Calculated properties

Task: estimate the GGA-PBEsol result for a neutral tantalum vacancy (V<sub>Ta</sub>) in LaTaN<sub>2</sub>O (Pmc2<sub>1</sub>) (40-atom supercell, referenced to the pure elements).
Answer: formation enthalpy 13.19 eV

Q: What does HSE give for a neutral aluminum vacancy (V<sub>Al</sub>) (next to 2 As and 2 Sb) in ordered In<sub>0.25</sub>Al<sub>0.75</sub>As<sub>0.5</sub>Sb<sub>0.5</sub> (P-4m2) (32-atom supercell, referenced to the pure elements) (remark: doubtful: it includes the strain energy of another functional's geometry)?
A: The formation enthalpy is 3.89 eV.

Q: What does HSE give for a neutral palladium self-interstitial (Pd<sub>i</sub>) in Y<sub>3</sub>RhPd<sub>2</sub>InSn<sub>2</sub> (Cm) (27-atom supercell, referenced to the pure elements) (remark: doubtful: it includes the strain energy of another functional's geometry)?
A: The formation enthalpy is 1.14 eV.

Q: What does r²SCAN+rVV10 give for neutral interstitial hydrogen (H<sub>i</sub>) in In<sub>6</sub>AlAs<sub>6</sub>Sb (R3m) (42-atom supercell, referenced to the pure elements) (remark: doubtful: it includes the strain energy of another functional's geometry)?
A: The formation enthalpy is 0.95 eV.

Q: What does r²SCAN give for neutral interstitial hydrogen (H<sub>i</sub>) in SnMoTe<sub>4</sub> (P-6m2) (24-atom supercell, referenced to the pure elements) (remark: doubtful: it includes the strain energy of another functional's geometry)?
A: The formation enthalpy is 0.74 eV.

Q: What does SevenNet-0 (machine-learned potential) give for a neutral titanium vacancy (V<sub>Ti</sub>) (site 1 of 2) in Ti<sub>6</sub>CO<sub>2</sub> (Pnnm) (36-atom supercell, referenced to the pure elements)?
A: The formation enthalpy is 2.03 eV.

Task: estimate the r²SCAN+rVV10 result for a neutral nickel antisite on the arsenic site (Ni<sub>As</sub>) in Ca<sub>6</sub>NiAs<sub>2</sub> (P-62m) (27-atom supercell, referenced to the pure elements).
Answer: formation enthalpy 3.81 eV

Q: What does optB88-vdW give for a neutral sulfur self-interstitial (S<sub>i</sub>) in CaGaAlS<sub>4</sub> (Cmcm) (56-atom supercell, referenced to the pure elements) (remark: doubtful: it includes the strain energy of another functional's geometry)?
A: The formation enthalpy is 1.04 eV.

Task: estimate the GGA-PBEsol result for a neutral scandium vacancy (V<sub>Sc</sub>) in ScRh<sub>3</sub>B<sub>2</sub> (P6/mmm) (36-atom supercell, referenced to the pure elements).
Answer: formation enthalpy 3.97 eV

Q: What does GGA-PBEsol give for a neutral molybdenum antisite on the tungsten site (Mo<sub>W</sub>) in VWMoRu (F-43m) (32-atom supercell, referenced to the pure elements)?
A: The formation enthalpy is 0.06 eV.

Task: estimate the r²SCAN+rVV10 result for neutral interstitial hydrogen (H<sub>i</sub>) in MgHf<sub>2</sub>O<sub>5</sub> (Cmc2<sub>1</sub>) (32-atom supercell, referenced to the pure elements).
Answer: formation enthalpy 1.98 eV

Task: estimate the rSCAN result for a neutral lead vacancy (V<sub>Pb</sub>) in PbSn<sub>2</sub>Te<sub>3</sub> (Immm) (30-atom supercell, referenced to the pure elements) (remark: doubtful: it includes the strain energy of another functional's geometry).
Answer: formation enthalpy 0.78 eV